Calculated properties

## C2/m β-Ga2O3 with 4.17% W-for-Ga substitution (1.6×10²¹ dopants per cm³), neutral dopant in a periodic supercell, site coordinated by 6 O, undoped r2SCAN lattice parameters, Cs site symmetry, without SOC
r²SCAN results
remark: not checked against measurements; dopant states pin the Fermi level, so the carrier count is an estimate
impurity scattering potential for electrons (rms matrix element times cell volume) at q = 0.67 Å⁻¹ and 1.21 eV from the conduction band edge: 43 eV Å³

## R3m phase of InGaZnO4 with scandium impurities occupying 6.25% of the indium lattice sites (7.7×10²⁰ per cm³), Ga and Zn on separate crystal planes, periodically arranged neutral dopants, cell fixed to the undoped r2SCAN one, spin-orbit interaction omitted
r²SCAN results
remark: not checked against measurements
impurity scattering potential for electrons (rms matrix element times cell volume) at q = 0.60 Å⁻¹ and 1.09 eV from the conduction band edge: 54 eV Å³

## Si (Fd-3m) doped with 0.781 at.% substitutional Sb (3.9×10²⁰ cm⁻³), periodically doped with neutral impurities, r2SCAN cell parameters from before doping, excluding SOC
HSE06 on r²SCAN geometries results
remark: not checked against measurements
impurity scattering potential for electrons (rms matrix element times cell volume) at q = 0.58 Å⁻¹ and 0.04 eV from the conduction band edge: 7 eV Å³

## SiGe (space group F-43m) doped with 7.3×10²⁰ cm⁻³ Pb occupying 3.12% of the Si sublattice, non-SOC calculation, ordered alloy host at its undoped r2SCAN lattice constants, periodic neutral impurity array
HSE06 on r²SCAN geometries results
remark: not checked against measurements
impurity scattering potential for electrons (rms matrix element times cell volume) at q = 0.57 Å⁻¹ and 0.04 eV from the conduction band edge: 38 eV Å³